compound  case  method  remark  result
gas-phase reaction TaF4I → TaF3I + F  -  ωB97M-V//PBE0-D3(BJ)  -  reaction enthalpy for bond cleavage at 298 K 558.2 kJ mol⁻¹; Gibbs free energy of reaction at 298 K and 1 bar 513 kJ mol⁻¹; Gibbs free energy of reaction at 500 K and 1 bar 481 kJ mol⁻¹; Gibbs free energy of reaction at 700 K and 1 bar 450 kJ mol⁻¹
gas-phase reaction Si(NHEt)(OMe)3 → Si(OMe)3 + NHEt  -  ωB97M-V//PBE0-D3(BJ)  not checked against measurements  reaction enthalpy for bond cleavage at 298 K 461.9 kJ mol⁻¹; Gibbs free energy of reaction at 298 K and 1 bar 405 kJ mol⁻¹; Gibbs free energy of reaction at 500 K and 1 bar 365 kJ mol⁻¹; Gibbs free energy of reaction at 700 K and 1 bar 326 kJ mol⁻¹
gas-phase reaction Hf(NMe2)3(dmp) → Hf(NMe2)3 + dmp  dmp: 3-dimethylaminopropyl  ωB97M(2)//PBE0-D3(BJ)  not checked against measurements  reaction enthalpy for bond cleavage at 298 K 373.4 kJ mol⁻¹
gas-phase reaction SiF3(NiPr2) → SiF3 + NiPr2  -  ωB97M(2)//PBE0-D3(BJ)  not checked against measurements  reaction enthalpy for bond cleavage at 298 K 440.7 kJ mol⁻¹
the gas-phase reaction Ta(SiH3)F4 → Ta(SiH3)F3 + F  -  ωB97M(2)//PBE0-D3(BJ)  -  reaction enthalpy for bond cleavage at 298 K 578.9 kJ mol⁻¹
gas-phase reaction BF3 → BF2 + F  -  CCSD(T)//PBE0-D3(BJ)  not checked against measurements  reaction enthalpy for bond cleavage at 298 K 710.5 kJ mol⁻¹
the gas-phase reaction Li(iPr-amd) → Li + iPr-amd  iPr-amd: N,N'-diisopropylacetamidinato  ωB97M-V//PBE0-D3(BJ)  not checked against measurements  reaction enthalpy for bond cleavage at 298 K 374.9 kJ mol⁻¹; Gibbs free energy of reaction at 298 K and 1 bar 336 kJ mol⁻¹; Gibbs free energy of reaction at 500 K and 1 bar 309 kJ mol⁻¹; Gibbs free energy of reaction at 700 K and 1 bar 283 kJ mol⁻¹
gas-phase reaction PdMe2(cod) → PdMe2 + cod  cod: 1,5-cyclooctadiene  ωB97M-V//PBE0-D3(BJ)  not checked against measurements  reaction enthalpy for bond cleavage at 298 K 160.5 kJ mol⁻¹; Gibbs free energy of reaction at 298 K and 1 bar 100 kJ mol⁻¹; Gibbs free energy of reaction at 500 K and 1 bar 60 kJ mol⁻¹; Gibbs free energy of reaction at 700 K and 1 bar 22 kJ mol⁻¹
the gas-phase reaction PtMe2(PMe3)2 → PtMe2(PMe3) + PMe3  -  CCSD(T)//PBE0-D3(BJ)  not checked against measurements  reaction enthalpy for bond cleavage at 298 K 187.6 kJ mol⁻¹
gas-phase reaction AsMe2I → AsMe2 + I  -  ωB97M-V//PBE0-D3(BJ)  -  reaction enthalpy for bond cleavage at 298 K 208.9 kJ mol⁻¹; Gibbs free energy of reaction at 298 K and 1 bar 170 kJ mol⁻¹; Gibbs free energy of reaction at 500 K and 1 bar 144 kJ mol⁻¹; Gibbs free energy of reaction at 700 K and 1 bar 119 kJ mol⁻¹
gas-phase reaction Y(SiH3)3 → Y(SiH3)2 + SiH3  -  ωB97M-V//PBE0-D3(BJ)  not checked against measurements  reaction enthalpy for bond cleavage at 298 K 239.7 kJ mol⁻¹; Gibbs free energy of reaction at 298 K and 1 bar 203 kJ mol⁻¹; Gibbs free energy of reaction at 500 K and 1 bar 175 kJ mol⁻¹; Gibbs free energy of reaction at 700 K and 1 bar 149 kJ mol⁻¹
gas-phase reaction IrCp(CO)(SMe2) → IrCp(SMe2) + CO  -  ωB97M-V//PBE0-D3(BJ)  not checked against measurements; a ground state's spin is unsure  reaction enthalpy for bond cleavage at 298 K 274.0 kJ mol⁻¹; Gibbs free energy of reaction at 298 K and 1 bar 222 kJ mol⁻¹; Gibbs free energy of reaction at 500 K and 1 bar 187 kJ mol⁻¹; Gibbs free energy of reaction at 700 K and 1 bar 152 kJ mol⁻¹
gas-phase reaction AsH2(OEt) → AsH2 + OEt  -  PBE0-D3(BJ)  not checked against measurements  reaction enthalpy for bond cleavage at 298 K 262.3 kJ mol⁻¹; ΔrS(298 K, 1 bar) 179 J/(mol K)
gas-phase reaction SiF3(NEtMe) → SiF3 + NEtMe  -  ωB97M-V//PBE0-D3(BJ)  not checked against measurements  reaction enthalpy for bond cleavage at 298 K 444.8 kJ mol⁻¹; Gibbs free energy of reaction at 298 K and 1 bar 389 kJ mol⁻¹; Gibbs free energy of reaction at 500 K and 1 bar 351 kJ mol⁻¹; Gibbs free energy of reaction at 700 K and 1 bar 313 kJ mol⁻¹
gas-phase reaction AuMe3(PMe3) → AuMe2(PMe3) + Me  -  ωB97M-V//PBE0-D3(BJ)  not checked against measurements  reaction enthalpy for bond cleavage at 298 K 244.4 kJ mol⁻¹; Gibbs free energy of reaction at 298 K and 1 bar 190 kJ mol⁻¹; Gibbs free energy of reaction at 500 K and 1 bar 153 kJ mol⁻¹; Gibbs free energy of reaction at 700 K and 1 bar 116 kJ mol⁻¹
gas-phase reaction GeCl(OH)3 → GeCl(OH)2 + OH  -  r2SCAN-D4//PBE0-D3(BJ)  not checked against measurements  reaction enthalpy for bond cleavage at 298 K 404.0 kJ mol⁻¹